Computed values

| compound | system | method | remark | result |
|---|---|---|---|---|
| reaction dmap* + H2O* → Hdmap* + OH* on Cu(111) | Hdmap: 1-dimethylamino-2-propanol, dmap: 1-dimethylamino-2-propoxide | optB88-vdW//rev-vdW-DF2 | the same calculation in rev-vdW-DF2 missed its lab check; the top lies below the separated reactants or products | energy barrier measured from the isolated adsorbed reactants 0.21 eV |
| elementary step Mo(OH)Cl4* + H* → MoCl4* + H2O* on Mo(321) | - | r²SCAN+rVV10//rev-vdW-DF2 | the same calculation in rev-vdW-DF2 missed its lab check; only an estimate, as no saddle converged; the top lies below the separated reactants or products | energy barrier measured from the isolated adsorbed reactants 0.57 eV |
| RhS2 → RhS + S (gas phase) | - | PBE0-D3(BJ)//ωB97X-D3(BJ) | not checked against measurements; a ground state's spin is unsure; a species has a lower, rearranged form | BDE at 0 K 3.23 eV |
| amorphous In-Ga-Zn oxide (In:Ga:Zn = 1:1:2) | Zn atom (bonded to 4 O at 1.89 to 2.04 Å), defect-free, quenched sample 6 | HSE06 on r²SCAN geometries | such values missed their lab check; a learned potential made the glass | C_Q (e²qQ/h) of ⁶⁷Zn 22.6 MHz |